Simulation summary

α-cristobalite SiO2(101) with 4.9 single silanols per nm², reaction O-Fe(C5H5)* + H2O → O-Fe(OH)* + CpH (co-reactant's ligand exchange; following O-H* + FeCp2 → O-Fe(C5H5)* + CpH; the grafted Fe is bonded to one O and one OH of the surface), 1.63 nm² cell; transition-state theory on r2SCAN+rVV10 (remark: this method missed its lab check on barriers; the products lie above the transition state); log10 r (r in s⁻¹ per free site), from the gas phase at 1 Torr and 200 °C 5.1; log10 r (r in s⁻¹ per free site), from the gas phase at 1 Torr and 300 °C 4.5; log10 r (r in s⁻¹ per free site), from the gas phase at 1 Torr and 400 °C 4.2; log10[k(100 °C)/s⁻¹], starting from an intermediate 3.4; log10[k(200 °C)/s⁻¹], starting from an intermediate 5.3; log10[k(300 °C)/s⁻¹], starting from an intermediate 6.5
Cl-Si(100) surface (2×1, 1 Cl on each dimer atom), etch step Cl2(g) → Cl (held as an anion, near the surface but with no covalent bond to it) + Cl (on the site's own Si and its neighbour Si), with the surface's Si-Si parted (the first reaction of Cl2 near the Si-Ge back bond of (*Ge)(*Si)(*SiCl)SiCl; Ge in place of one of the site's Si neighbours), 1.18 nm² surface cell; transition-state theory on HSE06-D3(BJ)//r2SCAN+rVV10 (remark: r2SCAN+rVV10 missed its lab check on barriers; another bond may react more easily); log₁₀ of the barrier-crossing rate (s⁻¹ per free site) from the gas phase at 25 °C and 1 Torr -8.9; log₁₀ of the barrier-crossing rate (s⁻¹ per free site) from the gas phase at 250 °C and 1 Torr -4.0; log₁₀ of the barrier-crossing rate (s⁻¹ per free site) from the gas phase at 600 °C and 1 Torr -1.3; log10 of the rate constant in s⁻¹ for reaction from the adsorbed state at 25 °C -1.9; log10 of the rate constant in s⁻¹ for reaction from the adsorbed state at 250 °C 3.9
hydrogen-terminated germanium (110) with one Ge-H bond per top-layer atom, etch step (*Ge)(*GeH)2Ge• + CH3Cl(g) → (*Ge)(*GeH)2GeCl + CH3(g) (the dangling bond taking Cl from CH3Cl), 1.36 nm² surface cell; transition-state theory on HSE06-D3(BJ)//r2SCAN+rVV10 with a ωB97M-V cluster correction (remark: r2SCAN+rVV10 missed its lab check on barriers; semilocal DFT tends to lower or remove radicals' barriers); log₁₀ of the barrier-crossing rate (s⁻¹ per free site) from the gas phase at 25 °C and 1 Torr -5.3; log₁₀ of the barrier-crossing rate (s⁻¹ per free site) from the gas phase at 250 °C and 1 Torr -1.4; log₁₀ of the barrier-crossing rate (s⁻¹ per free site) from the gas phase at 600 °C and 1 Torr 0.9; log10 of the rate constant in s⁻¹ for reaction from the adsorbed state at 25 °C 0.7; log10 of the rate constant in s⁻¹ for reaction from the adsorbed state at 250 °C 5.7